Computed values

We ran r²SCAN+rVV10 on the band of the Si-C stretch of CH3 bonded to Si (mixed with the rock of CH3 bonded to Si; 3 modes per cell) at the reacting site after the step N-H* + SiMe3(NMe2) → N-SiMe3* + HNMe2 on β-Si$_{3}$N$_{4}$(10$\bar{1}$0) with 4.5 NH$_{2}$/nm² and 4.5 NH/nm² (1.3 nm² supercell) (remark: such values missed their lab check in r2SCAN+rVV10; the product may have lower forms) and found that its intensity-weighted average harmonic wavenumber is 680 cm^-1 and its harmonic frequency with H replaced by D is 598 cm^-1.
When W on Ga's site in zinc-blende GaP in F-43m (charge -1) is calculated with DFT-r2SCAN, the avg. Bader charge (4 P sites, 2.3 Å from defect center) is -0.79 e, the avg. Bader charge (3 Ga sites, 3.8 Å from defect center) is 0.77 e and the avg. Bader charge (8 Ga sites, 3.9 Å from defect center) is 0.77 e.
We ran harmonic transition-state theory on optB88-vdW//rev-vdW-DF2 on the reaction SiCl3CH3* → SiCl2CH3* + Cl* on Si/Ti-terminated C54-TiSi2(131) (axes a < b < c) (remark: the same calculation in rev-vdW-DF2 missed its lab check on barriers) and found that its log₁₀ of the forward rate constant k$_{f}$ (s⁻¹) at 200 °C is 9.7, its log₁₀ of the forward rate constant k$_{f}$ (s⁻¹) at 300 °C is 10.2, its log₁₀ of the forward rate constant k$_{f}$ (s⁻¹) at 400 °C is 10.5, its log10 of the reverse rate constant in s⁻¹ at 300 °C, per site at unit coverages is -8.5 and its log10 of the reaction probability per gas-surface collision at 300 °C is 0.0.
We ran HSE06 on r²SCAN geometries on an O atom (bonded to 4 In; 3.84 Å from the defect) at interstitial H (charge -1; as H on metal; nearest metals In at 1.8 Å, In at 1.9 Å, In at 2.1 Å, Zn at 3.1 Å and In at 3.4 Å) in amorphous In-Zn-O with In:Zn = 5:1 (remark: such values missed their lab check; a learned potential made the glass; the structure isn't a minimum in HSE06; usually not the lowest form at this charge) and found that its oxygen-17 quadrupolar coupling C_Q is 3.45 MHz.